Computed values

r2SCAN+rVV10 gives monoclinic Tl16Hg7WTe16 in Cm a volume of 33.3 Å³ per atom.